DFT results

low-density a-InGaZnO4 (ρ = 4.75 g/cm³), free of defects by DFT-r2SCAN (remark: such values missed their lab check; a learned potential made the glass) → mean size of the quadrupole coupling C_Q of ⁶⁷Zn (highest of 8 quenched samples) 32.3 MHz, scatter (1σ) of the mean size of the quadrupole coupling C_Q of ⁶⁷Zn (over 8 quenched samples) 2.6 MHz, mean size of the quadrupole coupling C_Q of ⁷¹Ga (mean over 8 quenched samples) 17.5 MHz, mean size of the quadrupole coupling C_Q of ⁷¹Ga (lowest of 8 quenched samples) 16.2 MHz, mean size of the quadrupole coupling C_Q of ⁷¹Ga (highest of 8 quenched samples) 18.7 MHz, scatter (1σ) of the mean size of the quadrupole coupling C_Q of ⁷¹Ga (over 8 quenched samples) 0.9 MHz
amorphous Ga-Zn oxide (Ga:Zn = 1:5), 60 Zn atoms, defect-free, quenched sample 2 by r2SCAN with semicore states (remark: such values missed their lab check; a learned potential made the glass) → mean size of the quadrupole coupling C_Q of ⁶⁷Zn (over all) 23.2 MHz, mean size of the quadrupole coupling C_Q of ⁶⁷Zn (over the 4 bonded to 3 O) 55.2 MHz, mean size of the quadrupole coupling C_Q of ⁶⁷Zn (over the 50 bonded to 4 O) 21.4 MHz, mean size of the quadrupole coupling C_Q of ⁶⁷Zn (over the 6 bonded to 5 O) 17.2 MHz